First-principles data

half-Heusler HfCoAs | r2SCAN | crystal density: 10.81 g/cm3 | decomposition energy ΔEd (compound minus competing phases): -50 meV atom⁻¹ | E_coh: 5.47 eV atom⁻¹
Hf3CuAu2In3 [P-4m2] | r2SCAN | crystal density: 11.57 g/cm3 | decomposition energy ΔEd (compound minus competing phases): 22 meV atom⁻¹ | E_coh: 4.52 eV atom⁻¹ | Fermi-level density of states: 0.023 per eV per atom
Fr3NiCl5 [No. 11] | r2SCAN+U | crystal density: 4.99 g/cm3 | decomposition energy ΔEd (compound minus competing phases): 22 meV atom⁻¹
GdBO2F2 [No. 63] | PBE | crystal density: 4.98 g/cm3 | decomposition energy ΔEd (compound minus competing phases): 158 meV atom⁻¹ | E_coh: 6.23 eV atom⁻¹
CsNaPdH2 [No. 63] | r2SCAN | crystal density: 4.19 g/cm3 | decomposition energy ΔEd (compound minus competing phases): 37 meV atom⁻¹ | E_coh: 2.38 eV atom⁻¹
Al3SbSe4 [No. 12] | r2SCAN+rVV10 | crystal density: 3.86 g/cm3 | E_coh: 3.92 eV atom⁻¹
FeTiF6 [No. 148] | r2SCAN | crystal density: 3.31 g/cm3 | decomposition energy ΔEd (compound minus competing phases): -59 meV atom⁻¹ | E_coh: 5.04 eV atom⁻¹
NaMn3O4 [No. 7] | r2SCAN | crystal density: 4.03 g/cm3 | decomposition energy ΔEd (compound minus competing phases): 117 meV atom⁻¹ | E_coh: 4.64 eV atom⁻¹
CrI2 [I41/amd] | r2SCAN+rVV10 | crystal density: 5.13 g/cm3 | decomposition energy ΔEd (compound minus competing phases): -17 meV atom⁻¹ | E_coh: 2.81 eV atom⁻¹; vs experiment: CrI2 (phase not stated): density 5.1 g/cm³ (298 K), cohesive energy 2.65 eV per atom (heats of formation)
CuMn(TeO3)2 [No. 14] | r2SCAN | crystal density: 6.19 g/cm3 | decomposition energy ΔEd (compound minus competing phases): 80 meV atom⁻¹ | E_coh: 4.05 eV atom⁻¹
SmRu2Ge2 [No. 139] | PBE | crystal density: 9.03 g/cm3 | decomposition energy ΔEd (compound minus competing phases): -85 meV atom⁻¹ | Fermi-level density of states: 0.52 per eV per atom
PbBr2 [No. 189] | r2SCAN | crystal density: 6.83 g/cm3 | E_coh: 2.85 eV atom⁻¹; vs experiment: PbBr2 (Pnma): density 6.66 g/cm³ (given as specific gravity), cohesive energy 2.4 eV per atom
Hf2Ga [I4/mcm] | r2SCAN | crystal density: 12.06 g/cm3 | decomposition energy ΔEd (compound minus competing phases): -9 meV atom⁻¹ | E_coh: 5.65 eV atom⁻¹ | Fermi-level density of states: 0.83 per eV per atom
CaZnFe4O8 [No. 160] | r2SCAN | crystal density: 4.84 g/cm3 | decomposition energy ΔEd (compound minus competing phases): 81 meV atom⁻¹ | E_coh: 5.05 eV atom⁻¹
RbSc2O3F [P21/m] | r2SCAN+rVV10 | crystal density: 3.51 g/cm3 | decomposition energy ΔEd (compound minus competing phases): 145 meV atom⁻¹ | E_coh: 6.15 eV atom⁻¹
Th2(Te2O6)(SO4)2 [No. 14] | r2SCAN | crystal density: 5.73 g/cm3 | decomposition energy ΔEd (compound minus competing phases): 16 meV atom⁻¹ | E_coh: 5.32 eV atom⁻¹